First-principles data

Formula & Space group & Functional & Result \\
\hline
Au1 Ba2 In3 Pd4 & P-4m2, tetragonal & DFT-r2SCAN & volume 24 Å³/atom \\
C32 Cl16 Cu1 N8 & C2/m, monoclinic & r²SCAN+rVV10 & energy above hull 150 meV/atom; cohesive energy 5.44 eV/atom; density 2.25 g/cm³ \\
K2Er2HfSe6 & C2/m & r²SCAN+rVV10 & distance to the next valence band 0.01 eV \\
Bi1 O3 Pb1 Rb1 & P21/m, monoclinic & r²SCAN shifted to the HSE06 gap & refractive index at 589 nm (at 14° from a) 2.20; refractive index at 589 nm (at 19° from c) 2.28; refractive index at 589 nm (along b) 2.34 \\
C1 Cd1 F1 O3 Rb1 & P-6m2, hexagonal & DFT-r2SCAN & electron density of states mass 0.43 m_e; effective density of conduction states at 300 K 7.2e+18 per cm³; distance to the next conduction band 4.25 eV; hole mass 7.4 m_e; hole density of states mass 11 m_e; effective density of valence states at 300 K 9.8e+20 per cm³ \\
Cu1 Ga4 Ir3 & I4/mmm, tetragonal & DFT-r2SCAN & states at the Fermi level 0.20 per eV per atom \\
As2 La6 Sb1 Te3 & C2/m, monoclinic & r²SCAN+rVV10 & electrons per atom (filled shells, La 5d) 2.1; electrons per atom (filled shells, La 4f) 0.2; band centre from the Fermi level (filled shells, La 4f) -2.19 eV; electrons per atom (filled shells, Sb 5s) 1.5; band centre from the Fermi level (filled shells, Sb 5s) -9.25 eV; electrons per atom (filled shells, Sb 5p) 3.7 \\
F6 Ra1 Ti1 & R-3m, rhombohedral & DFT-r2SCAN & field gradient Vzz (F) 4.70 ×10²¹ V/m²; field gradient's asymmetry (F) 0.58 \\